Calculated properties

When the Li₂TlCl₃ (010) surface (space group Immm, #71) (film thickness 7.7 Å) is calculated with HISS, the theoretical smallest direct gap is 4.806 eV.

When the RbMgRhCl₆ (112̄0) surface (space group P312, #149) (film thickness 6.2 Å) is calculated with TM, the theoretical smallest direct gap is 1.191 eV.

When the LiPoO₂Br (001) surface (space group P2₁/m, #11) (film thickness 21.5 Å) is calculated with DFT-HSE06, the theoretical smallest direct gap is 2.907 eV.

We ran HSE12 on Rb₃TaSe₂Po₂ (space group Fmm2, #42) and found that its theoretical smallest direct gap is 2.401 eV and its hole mass (harmonic mean over directions) is 0.819 m_e.

We ran DFT-r2SCAN on the Cd₂HgSSe₂ (010) surface (space group Cmc2₁, #36) (film thickness 11.0 Å) and found that its theoretical smallest direct gap is 1.285 eV.

We ran DFT (LDA) on a two-dimensional structure of MgSnGe₂O₆ (space group R3, #146) (layer count 1) and found that its theoretical smallest direct gap is 3.938 eV.

We ran DFT-HSE06 on the ordered CdS₀.₂Se₀.₂Te₀.₆ (010) surface (space group Cm, #8) (film thickness 4.4 Å) and found that its theoretical smallest direct gap is 2.818 eV.

We ran HSE06@PBE on the Al₂PN (010) surface (space group Cm, #8) (film thickness 10.4 Å) and found that its theoretical smallest direct gap is 3.499 eV.

We ran DFT-HSE06 on the LaYCrN₄ (110) surface (space group P2₁/m, #11) (film thickness 7.6 Å) and found that its theoretical smallest direct gap is 2.375 eV.

We ran DFT-HSE06 on the ordered Sn₀.₅Ge₀.₅ (0001) surface (space group P6₃/mmc, #194) (hydrogen-terminated film, 14.1 Å thick) and found that its theoretical smallest direct gap is 0.413 eV.

When Pb3ZnSTe3 (space group Amm2) is calculated with DFT-HSE06, the theoretical smallest direct gap is 1.238 eV.

We ran DFT-PBEsol on IrSb₂ (space group P2₁/c, #14) and found that its theoretical smallest direct gap is 0.795 eV.